First-principles data

Task: estimate the ωB97M-V//ωB97X-D3(BJ) result for the gas-phase dissociative electron attachment e⁻ + SnCl2(NH2) → SnCl(NH2)⁻ + Cl (remark: not checked against measurements).
Answer: thermochemical threshold energy at 0 K 1.08 eV

Q: What does r2SCAN-D4//ωB97X-D3(BJ) give for the gas-phase ion-pair formation e⁻ + GeF4(NH3) → GeF4⁻ + NH3⁺ + e⁻ (remark: not checked against measurements)?
A: The thermochemical threshold energy at 0 K is 9.15 eV.

Q: What does PBE0-D3(BJ)//ωB97X-D3(BJ) give for the gas-phase dissociative electron attachment e⁻ + Ir(allyl)(CO)2 → Ir(CO)2⁻ + allyl (remark: not checked against measurements)?
A: The thermochemical threshold energy at 0 K is 1.42 eV.

Q: What does PBE0-D3(BJ)//ωB97X-D3(BJ) give for the gas-phase dissociative electron attachment e⁻ + ZrCl3(StBu) → ZrCl3⁻ + StBu (remark: not checked against measurements; a ground state's spin is unsure)?
A: The thermochemical threshold energy at 0 K is 2.33 eV.

Task: estimate the PBE0-D3(BJ)//ωB97X-D3(BJ) result for the gas-phase dissociative electron attachment e⁻ + AlH(NEtMe2) → AlH⁻ + NEtMe2 (remark: not checked against measurements).
Answer: thermochemical threshold energy at 0 K 0.45 eV

Task: estimate the PBE0-D3(BJ)//ωB97X-D3(BJ) result for the gas-phase dissociative electron attachment e⁻ + As(tBu)Cl2 → As(tBu)Cl⁻ + Cl (remark: not checked against measurements).
Answer: thermochemical threshold energy at 0 K 2.09 eV

Q: What does CCSD(T)//ωB97X-D3(BJ) give for ion-pair dissociation of gaseous RhI into Rh⁺ and I⁻ by electron impact (remark: not checked against measurements; an atom's spin-orbit lowering may be too small)?
A: The thermochemical threshold energy at 0 K is 7.07 eV.

Q: What does r2SCAN-D4//ωB97X-D3(BJ) give for the gas-phase dissociative electron attachment e⁻ + ZnH(NEt2) → ZnH⁻ + NEt2 (remark: not checked against measurements)?
A: The thermochemical threshold energy at 0 K is 2.13 eV.

Q: What does ωB97M-V//ωB97X-D3(BJ) give for the reaction SiHFClBr(g) + e⁻ → SiHFBr⁺(g) + Cl(g) + 2e⁻ (remark: not checked against measurements)?
A: The thermochemical threshold energy at 0 K is 12.70 eV.

Q: What does PBE0-D3(BJ)//ωB97X-D3(BJ) give for the gas-phase ion-pair formation e⁻ + Al(nPr)Cl → Al(nPr)⁺ + Cl⁻ + e⁻ (remark: not checked against measurements)?
A: The thermochemical threshold energy at 0 K is 7.47 eV.

Q: What does PBE0-D3(BJ)//ωB97X-D3(BJ) give for dissociative electron capture by gaseous GeHF₂Cl to give GeHFCl⁻ and atomic fluorine (remark: not checked against measurements)?
A: The thermochemical threshold energy at 0 K is 2.44 eV.

Task: estimate the PBE0-D3(BJ)//ωB97X-D3(BJ) result for the gas-phase dissociative ionization e⁻ + Rh(acac) → Rh⁺ + acac + 2 e⁻ (acac: acetylacetonato) (remark: not checked against measurements; a ground state's spin is unsure; an atom's spin-orbit lowering may be too small).
Answer: thermochemical threshold energy at 0 K 10.74 eV

Task: estimate the B2GP-PLYP-D3(BJ)//ωB97X-D3(BJ) result for dissociative electron attachment to gas-phase Co(SiCl₃)(CO)₂ producing Co(SiCl₃)(CO)⁻ and CO (remark: not checked against measurements; a ground state's spin is unsure; spin-contaminated).
Answer: thermochemical threshold energy at 0 K -1.08 eV

Q: What does CCSD(T)//ωB97X-D3(BJ) give for the I⁻ + ZrCl₂⁺ ion-pair channel of gas-phase ZrCl₂I under electron impact (remark: not checked against measurements)?
A: The thermochemical threshold energy at 0 K is 8.09 eV.

Task: estimate the B2GP-PLYP-D3(BJ)//ωB97X-D3(BJ) result for dissociative electron ionisation of an isolated HfCl₃(O₂CH) molecule into HfCl₃⁺, neutral O₂CH and 2 outgoing electrons (remark: not checked against measurements).
Answer: thermochemical threshold energy at 0 K 13.59 eV

Task: estimate the CCSD(T)//ωB97X-D3(BJ) result for dissociative ionization of gaseous RuO₂ into RuO + O⁺ + 2 e⁻ by electron impact (remark: not checked against measurements; a large triples correction).
Answer: thermochemical threshold energy at 0 K 19.03 eV

Task: estimate the r2SCAN-D4//ωB97X-D3(BJ) result for the F⁻ + B(NH₃)⁺ ion-pair channel of gas-phase BF(NH₃) under electron impact (remark: not checked against measurements).
Answer: thermochemical threshold energy at 0 K 9.96 eV

Task: estimate the B2GP-PLYP-D3(BJ)//ωB97X-D3(BJ) result for the gas-phase dissociative ionization e⁻ + RuCp(allyl) → RuCp⁺ + allyl + 2 e⁻ (remark: not checked against measurements).
Answer: thermochemical threshold energy at 0 K 9.70 eV

Task: estimate the r2SCAN-D4//ωB97X-D3(BJ) result for the gas-phase dissociative ionization e⁻ + AlCl(OMe) → AlCl + OCH3⁺ (rearranged) + 2 e⁻ (remark: not checked against measurements).
Answer: thermochemical threshold energy at 0 K 10.37 eV

Task: estimate the PBE0-D3(BJ)//ωB97X-D3(BJ) result for the gas-phase dissociative ionization e⁻ + GeMe(NMe2) → GeMe + NMe2⁺ + 2 e⁻ (remark: not checked against measurements; a ground state's spin is unsure; the ion is taken intact, though it has a lower isomer).
Answer: thermochemical threshold energy at 0 K 11.86 eV

Q: What does B2GP-PLYP-D3(BJ)//ωB97X-D3(BJ) give for the electron-attachment-induced cleavage of vapor-phase ZnFI into neutral ZnF and the atomic iodine anion (remark: not checked against measurements)?
A: The thermochemical threshold energy at 0 K is 0.29 eV.

Q: What does r2SCAN-D4//ωB97X-D3(BJ) give for the gas-phase dissociative ionization e⁻ + Y(OMe) → Y + OCH3⁺ (rearranged) + 2 e⁻ (remark: not checked against measurements; an atom's spin-orbit lowering may be too small)?
A: The thermochemical threshold energy at 0 K is 12.19 eV.

Q: What does r2SCAN-D4//ωB97X-D3(BJ) give for the gas-phase DEA channel Rh(O₂CH) + e⁻ → Rh⁻ + O₂CH (remark: not checked against measurements; an atom's spin-orbit lowering may be too small)?
A: The thermochemical threshold energy at 0 K is 2.48 eV.

Task: estimate the PBE0-D3(BJ)//ωB97X-D3(BJ) result for the gas-phase dissociative ionization e⁻ + MoCl3(OiPr) → MoCl2(OiPr)⁺ + Cl + 2 e⁻ (remark: not checked against measurements).
Answer: thermochemical threshold energy at 0 K 11.16 eV